DFT results

Within r2SCAN+rVV10, a surface Ru atom (bonded to O and 9 Ru, and to Ga of the adsorbate; 1.1 Å below the adsorbate-free surface's top heavy atom; one of 2 alike) beside reacted GaCl3 (split into ClGa (on Ru) and 2 × Cl (on Ru)) on (0001) face of ruthenium with 25% of its hcp hollows filled by oxygen in a 2×2 superstructure (coverage 0.99 × 10¹⁴ cm⁻²) (remark: other products may be lower) is found to have a bond length Ru-O of 2.01 Å, a shortest bond length Ru-Ru of 2.52 Å, a longest bond length Ru-Ru of 2.84 Å and a bond length Ru-Ga (to the adsorbate) of 2.75 Å.